* monoclinic Cu2Ca2Si [C2/c]: vdW-DF2 electronic density of states near the Fermi level (within about 0.2 eV) 0.342 states/eV per atom
* hexagonal In2CoZr6 [P-62m]: PBEsol+DMFT long-time d-shell moment in the paramagnet (maximum over sites) 0.092 μB, max. instantaneous d moment 1.454 μB, mass enhancement m*/m 1.024
* orthorhombic ordered In0.5Ga0.5P [Cmmm]: r2SCAN+D4 cell volume per atom 23.8 A^3/atom
* orthorhombic Sn4Zn3CuBa2 [C222], Al atom occupying a Sn lattice site (site 1 of 3), on 1 of 12 sublattice sites: r2SCAN+SOC (remark: doubtful) ΔE_sub 0.32 eV
* monoclinic ordered GeS0.375Se0.5Te0.125 [Pm], neutral antisite Se on the S sublattice (site 3 of 3), pure-element reservoirs, 32-atom supercell: MS1 (remark: doubtful: it includes the strain energy of another functional's geometry) defect formation energy 0.09 eV
* tetragonal Mn2BaGe2 [I4/mmm], (100) face, thickness t = 6.0 Å: r2SCAN meta-GGA electronic density of states near the Fermi level (within about 0.2 eV) 0.526 states/eV per atom, electron spin polarization in an energy window around EF -26.12 %, maximum spin magnetic moment on a single atom 3.082 μB
* monoclinic Al3Ga2Zn2 [C2/m], (100) face, thickness t = 11.4 Å: HSE03 calculated band-gap energy 0.00 eV
* orthorhombic Al2MoTi [Imm2], (010) face, thickness t = 8.4 Å: DFT (PBEsol) surface formation energy 2.02 J/m2